Calculated properties

amorphous-phase InGaZnO4, O atom (neighbours Zn at 1.92 Å (which has 4 O), Zn at 2.05 Å (5 O), In at 2.10 Å (4 O), In at 2.36 Å (6 O); 2.94 Å from the defect) at an O vacancy (charge +1; the missing O was bonded to 2 In, 1 Ga and 1 Zn; nearest metals Zn at 2.2 Å, In at 2.2 Å, In at 2.4 Å, Ga at 2.8 Å and Zn at 3.2 Å)
functional: HSE06 on r2SCAN geometries
remark: not checked against measurements; a learned potential made the glass; it may ionize in a larger cell; this form is never the stable one in HSE06
isotropic component of the ¹⁷O hyperfine tensor: -64.3 MHz
smallest-magnitude ¹⁷O A-tensor principal component: -52.2 MHz
intermediate-magnitude ¹⁷O A-tensor principal component: -52.5 MHz
largest-magnitude principal component of the oxygen-17 hyperfine interaction: -88.3 MHz

amorphous multicomponent oxide with In, Ga and Zn cations in a mole ratio of 1:3:6, O atom (neighbours Ga at 1.87 Å (which has 4 O), Ga at 1.90 Å (4 O), Zn at 2.05 Å (4 O), Zn at 2.19 Å (4 O); H at 2.22 Å; 2.22 Å from the defect) at interstitial H (charge 0; as H on metal; nearest metals Zn at 1.8 Å, Zn at 1.8 Å, Ga at 2.4 Å, Ga at 2.7 Å and Zn at 3.0 Å)
functional: r2SCAN
remark: a learned potential made the glass; the structure isn't a minimum in HSE06; this form is never the stable one in HSE06
isotropic component of the ¹⁷O hyperfine tensor: -39.4 MHz
smallest-magnitude ¹⁷O A-tensor principal component: -26.7 MHz
intermediate-magnitude ¹⁷O A-tensor principal component: -26.8 MHz
largest-magnitude principal component of the oxygen-17 hyperfine interaction: -64.8 MHz

amorphous oxide of Ga and Zn in the atomic ratio 2:1, O atom (neighbours Ga at 1.84 Å (which has 4 O), Ga at 1.85 Å (3 O), Zn at 1.97 Å (4 O); 2.59 Å from the defect) at an O vacancy (charge +1; the missing O was bonded to 2 Ga and 1 Zn; nearest metals Ga at 1.8 Å, Zn at 2.4 Å, Ga at 3.0 Å, Ga at 3.1 Å and Ga at 3.2 Å)
functional: HSE06 on r2SCAN geometries
remark: not checked against measurements; a learned potential made the glass; this form is never the stable one in HSE06
isotropic component of the ¹⁷O hyperfine tensor: -63.3 MHz
smallest-magnitude ¹⁷O A-tensor principal component: -51.0 MHz
intermediate-magnitude ¹⁷O A-tensor principal component: -51.8 MHz
largest-magnitude principal component of the oxygen-17 hyperfine interaction: -87.1 MHz

amorphous In-Ga-Zn oxide (In:Ga:Zn = 1:3:2), O atom (neighbours Ga at 1.85 Å (which has 4 O), Ga at 1.88 Å (5 O), In at 2.18 Å (5 O); 2.32 Å from the defect) at interstitial H (charge 0; as H on metal; nearest metals In at 2.2 Å, Ga at 2.7 Å, Ga at 2.9 Å, Zn at 3.0 Å and Zn at 3.0 Å)
functional: LAK on r2SCAN geometries
remark: a learned potential made the glass; this form is never the stable one in HSE06
isotropic component of the ¹⁷O hyperfine tensor: -33.0 MHz
smallest-magnitude ¹⁷O A-tensor principal component: -17.9 MHz
intermediate-magnitude ¹⁷O A-tensor principal component: -18.5 MHz
largest-magnitude principal component of the oxygen-17 hyperfine interaction: -62.6 MHz

amorphous oxide of Ga and Zn in the atomic ratio 1:1, O atom (neighbours Ga at 1.84 Å (which has 3 O), Ga at 1.86 Å (4 O), Zn at 2.14 Å (4 O); 1.97 Å from the defect) at an O vacancy (charge +1; the missing O was bonded to 2 Ga and 1 Zn; nearest metals Ga at 1.5 Å, Ga at 2.0 Å, Zn at 2.1 Å, Ga at 3.3 Å and Ga at 3.4 Å)
functional: LAK on r2SCAN geometries
remark: not checked against measurements; a learned potential made the glass; this form is never the stable one in HSE06
isotropic component of the ¹⁷O hyperfine tensor: -32.3 MHz
smallest-magnitude ¹⁷O A-tensor principal component: -21.1 MHz
intermediate-magnitude ¹⁷O A-tensor principal component: -21.6 MHz
largest-magnitude principal component of the oxygen-17 hyperfine interaction: -54.1 MHz

amorphous oxide of Ga and Zn in the atomic ratio 1:2, O atom (neighbours Ga at 1.83 Å (which has 4 O), Ga at 1.87 Å (3 O), Zn at 2.07 Å (5 O); 3.2 Å from the defect) at an O vacancy (charge +1; the missing O was bonded to 2 Ga and 2 Zn; nearest metals Zn at 1.7 Å, Ga at 1.8 Å, Ga at 2.2 Å, Zn at 2.9 Å and Ga at 3.6 Å)
functional: LAK on r2SCAN geometries
remark: not checked against measurements; a learned potential made the glass; this form is never the stable one in HSE06
isotropic component of the ¹⁷O hyperfine tensor: -41.9 MHz
smallest-magnitude ¹⁷O A-tensor principal component: -29.4 MHz
intermediate-magnitude ¹⁷O A-tensor principal component: -29.7 MHz
largest-magnitude principal component of the oxygen-17 hyperfine interaction: -66.6 MHz

amorphous multicomponent oxide with In, Ga and Zn cations in a mole ratio of 3:1:2, O atom (neighbours Zn at 1.99 Å (which has 4 O), In at 2.10 Å (4 O), In at 2.13 Å (6 O), In at 2.54 Å (7 O); 3.53 Å from the defect) at an O vacancy (charge +1; the missing O was bonded to 3 In and 1 Ga; nearest metals In at 2.0 Å, In at 2.2 Å, In at 2.3 Å, Ga at 2.9 Å and Zn at 3.2 Å)
functional: r2SCAN
remark: not checked against measurements; a learned potential made the glass; this form is never the stable one in HSE06
isotropic component of the ¹⁷O hyperfine tensor: -41.8 MHz
smallest-magnitude ¹⁷O A-tensor principal component: -27.2 MHz
intermediate-magnitude ¹⁷O A-tensor principal component: -27.3 MHz
largest-magnitude principal component of the oxygen-17 hyperfine interaction: -70.9 MHz

amorphous oxide of In and Ga in the atomic ratio 1:1, O atom (neighbours Ga at 1.95 Å (which has 5 O), In at 2.03 Å (3 O), In at 2.17 Å (5 O); 2.75 Å from the defect) at an O vacancy (charge +1; the missing O was bonded to 1 In and 2 Ga; nearest metals In at 1.5 Å, Ga at 1.8 Å, Ga at 3.5 Å, Ga at 3.5 Å and In at 3.5 Å)
functional: HSE06 on r2SCAN geometries
remark: not checked against measurements; a learned potential made the glass; this form is never the stable one in HSE06
isotropic component of the ¹⁷O hyperfine tensor: -27.2 MHz
smallest-magnitude ¹⁷O A-tensor principal component: -16.1 MHz
intermediate-magnitude ¹⁷O A-tensor principal component: -17.0 MHz
largest-magnitude principal component of the oxygen-17 hyperfine interaction: -48.4 MHz

amorphous Ga-Zn oxide (Ga:Zn = 1:5), O atom (neighbours Zn at 1.89 Å (which has 4 O), Zn at 1.89 Å (3 O), Zn at 1.91 Å (4 O); 3.76 Å from the defect) at an O vacancy (charge +1; the missing O was bonded to 4 Zn; nearest metals Zn at 1.6 Å, Zn at 2.1 Å, Zn at 2.7 Å, Zn at 2.7 Å and Ga at 3.2 Å)
functional: HSE06 on r2SCAN geometries
remark: not checked against measurements; a learned potential made the glass; this form is never the stable one in HSE06
isotropic component of the ¹⁷O hyperfine tensor: -26.3 MHz
smallest-magnitude ¹⁷O A-tensor principal component: -18.2 MHz
intermediate-magnitude ¹⁷O A-tensor principal component: -18.9 MHz
largest-magnitude principal component of the oxygen-17 hyperfine interaction: -41.6 MHz

amorphous oxide of In and Zn in the atomic ratio 1:2, O atom (neighbours Zn at 2.04 Å (which has 5 O), In at 2.10 Å (5 O), In at 2.15 Å (6 O); 3.18 Å from the defect) at an O vacancy (charge +1; the missing O was bonded to 2 In and 1 Zn; nearest metals Zn at 1.7 Å, In at 2.1 Å, In at 2.1 Å, Zn at 2.9 Å and Zn at 3.2 Å)
functional: r2SCAN
remark: not checked against measurements; a learned potential made the glass; this form is never the stable one in HSE06
isotropic component of the ¹⁷O hyperfine tensor: -28.0 MHz
smallest-magnitude ¹⁷O A-tensor principal component: -14.7 MHz
intermediate-magnitude ¹⁷O A-tensor principal component: -15.0 MHz
largest-magnitude principal component of the oxygen-17 hyperfine interaction: -54.2 MHz

amorphous Ga2O3, O atom (neighbours Ga at 1.78 Å (which has 4 O), Ga at 1.78 Å (3 O); 3.3 Å from the defect) at an O vacancy (charge +1; the missing O was bonded to 4 Ga; nearest metals Ga at 1.7 Å, Ga at 2.1 Å, Ga at 2.2 Å, Ga at 2.3 Å and Ga at 3.3 Å)
functional: LAK on r2SCAN geometries
remark: not checked against measurements; a learned potential made the glass; this form is never the stable one in HSE06
isotropic component of the ¹⁷O hyperfine tensor: -30.3 MHz
smallest-magnitude ¹⁷O A-tensor principal component: -19.2 MHz
intermediate-magnitude ¹⁷O A-tensor principal component: -20.0 MHz
largest-magnitude principal component of the oxygen-17 hyperfine interaction: -51.8 MHz

amorphous-phase In2O3, O atom (neighbours In at 2.14 Å (which has 5 O), In at 2.14 Å (5 O), In at 2.22 Å (5 O); 2.38 Å from the defect) at an O vacancy (charge +1; the missing O was bonded to 4 In; nearest metals In at 1.9 Å, In at 2.2 Å, In at 2.2 Å, In at 2.7 Å and In at 4.0 Å)
functional: r2SCAN
remark: not checked against measurements; a learned potential made the glass; it may ionize in a larger cell; this form is never the stable one in HSE06
isotropic component of the ¹⁷O hyperfine tensor: -27.8 MHz
smallest-magnitude ¹⁷O A-tensor principal component: -19.7 MHz
intermediate-magnitude ¹⁷O A-tensor principal component: -20.0 MHz
largest-magnitude principal component of the oxygen-17 hyperfine interaction: -43.6 MHz